First-principles data

Task: estimate the HSE06 result for a Ba_Y center in bixbyite yttria (on the 8a site with 6 O neighbours at a mean 2.28 Å) (remark: not checked against measurements).
Answer: highest stable charge 1 e and lowest stable charge -1 e

Q: What does HSE06 give for a P_In center in w-indium(III) nitride (remark: a further charge may be stable; this method missed its lab check)?
A: The highest stable charge is 2 e and the lowest stable charge is 0.00 e.

Q: What does HSE06 give for Cd on In's site in zinc-blende InAs (space group F-43m) (remark: this method missed its lab check)?
A: The highest stable charge is 0.00 e and the lowest stable charge is -1 e.

Q: What does r²SCAN with HSE06 band edges give for a Ge_Al center in alpha-aluminum oxide (space group R-3c) (remark: this method missed its lab check)?
A: The highest stable charge is 1 e.

Q: What does HSE06 give for Pb on Si's site in alpha-quartz SiO2 (space group P3221)?
A: The highest stable charge is 1 e and the lowest stable charge is -2 e.

Q: What does r²SCAN with HSE06 band edges give for a Cl_i center in CuAu-ordered GaAlAs2 (an ordered alloy) (remark: a lower state may be missing)?
A: The highest stable charge is 1 e and the lowest stable charge is -1 e.

Q: What does r²SCAN with HSE06 band edges give for an Al_Si center in 3C-silicon carbide (space group F-43m) (remark: this method missed its lab check)?
A: The highest stable charge is 0.00 e and the lowest stable charge is -1 e.

Q: What does r²SCAN with HSE06 band edges give for a Li_i center in ZnInGaO4 (indium gallium zinc oxide) (space group R3m) (remark: a lower state may be missing)?
A: The highest stable charge is 1 e and the lowest stable charge is 0.00 e.

Task: estimate the DD-RSH-CAM result for Sb on Y's site in YAG (Y3Al5O12) (space group Ia-3d) (remark: a further charge may be stable).
Answer: highest stable charge 2 e and lowest stable charge 0.00 e

Task: estimate the HSE06 result for a F_i center in sinoite (disilicon dinitride oxide) (remark: a lower state may be missing; a further charge may be stable; this method missed its lab check).
Answer: highest stable charge 1 e and lowest stable charge -1 e

Q: What does DD-RSH-CAM give for a Br_Ge center in GeSi3 (space group P-4m2) (an ordered alloy) (remark: a charge may not be stable; a further charge may be stable; this method missed its lab check)?
A: The highest stable charge is 1 e.

Q: What does HSE06 give for Hf on Si's site in beta-Si3N4 (space group P63/m) (remark: a further charge may be stable)?
A: The highest stable charge is 0.00 e.

Task: estimate the DD-RSH-CAM result for a H_P center in cubic boron phosphide (remark: a charge may not be stable).
Answer: highest stable charge 2 e

Q: What does HSE06 give for a Ta_Ga center in zinc blende gallium(III) arsenide (space group F-43m) (remark: a charge may not be stable)?
A: The highest stable charge is 2 e.

Task: estimate the r²SCAN+rVV10 with HSE06 band edges result for a C_Al center in In3AlAs4 (space group P-43m) (an ordered alloy) (remark: this method missed its lab check).
Answer: highest stable charge 1 e and lowest stable charge 0.00 e

Q: What does HSE06 give for a P_i center in zinc blende gallium antimonide (space group F-43m) (remark: a lower state may be missing; this method missed its lab check)?
A: The highest stable charge is 1 e and the lowest stable charge is -1 e.

Task: estimate the DD-RSH-CAM result for a Na_i center in InAl7N8 (space group Cm) (an ordered alloy) (remark: a lower state may be missing; this method missed its lab check).
Answer: highest stable charge 1 e and lowest stable charge 0.00 e

Task: estimate the HSE06 result for a Co_Si center in diamond cubic silicon (space group Fd-3m) (remark: this method missed its lab check).
Answer: highest stable charge 1 e and lowest stable charge -1 e

Task: estimate the r²SCAN with HSE06 band edges result for a Mo_Li center in ferroelectric lithium tantalate (space group R3c) (remark: a further charge may be stable).
Answer: highest stable charge 5 e and lowest stable charge -1 e

Q: What does HSE06 give for interstitial Ta in zinc-blende AlAs (space group F-43m) (remark: a lower state may be missing; this method missed its lab check)?
A: The highest stable charge is 2 e and the lowest stable charge is 0.00 e.

Task: estimate the r²SCAN+rVV10 with HSE06 band edges result for Be on In's site in zinc-blende InP (space group F-43m) (remark: this method missed its lab check).
Answer: highest stable charge 0.00 e and lowest stable charge -1 e

Task: estimate the r²SCAN with HSE06 band edges result for an Al_i center in rock salt magnesia (remark: a further charge may be stable; a lower state may be missing).
Answer: highest stable charge 3 e and lowest stable charge 0.00 e

Task: estimate the HSE06 result for a Ru_i center in hexagonal boron nitride (remark: a lower state may be missing; this method missed its lab check).
Answer: highest stable charge 2 e and lowest stable charge -2 e

Task: estimate the HSE06 result for Sn on Al's site in ScAl7N8 (space group Cm) (an ordered alloy, on the 2a site with 4 N neighbours at a mean 1.91 Å) (remark: a further charge may be stable; this method missed its lab check).
Answer: highest stable charge 1 e

Q: What does DD-RSH-CAM give for Ag on W's site in 2H-WS2 (space group P63/mmc) (remark: a charge may not be stable)?
A: The highest stable charge is 1 e.

Q: What does r²SCAN with HSE06 band edges give for a Si_i center in zinc blende gallium(III) phosphide (remark: a lower state may be missing; a further charge may be stable)?
A: The highest stable charge is 2 e.

Q: What does HSE06 give for Sn on Te's site in 2H-MoTe2 (space group P63/mmc)?
A: The highest stable charge is 0.00 e.

Q: What does r²SCAN with HSE06 band edges give for Er on Al's site in wurtzite AlN (space group P63mc)?
A: The highest stable charge is 1 e and the lowest stable charge is 0.00 e.

Q: What does r²SCAN with HSE06 band edges give for a Cl_O center in corundum-type gallium(III) oxide (remark: this method missed its lab check)?
A: The highest stable charge is 1 e and the lowest stable charge is 0.00 e.

Q: What does HSE06 give for a Sn_Cd center in zinc blende cadmium sulphide (remark: a further charge may be stable)?
A: The highest stable charge is 2 e and the lowest stable charge is 0.00 e.

Q: What does r²SCAN with HSE06 band edges give for interstitial F in monoclinic ZrO2 (space group P21/c) (remark: a lower state may be missing; the guest may have taken a host atom's site; a further charge may be stable)?
A: The highest stable charge is 3 e.

Q: What does r²SCAN+rVV10 with HSE06 band edges give for W on Hf's site in 1T-HfS2 (space group P-3m1)?
A: The highest stable charge is 2 e and the lowest stable charge is -1 e.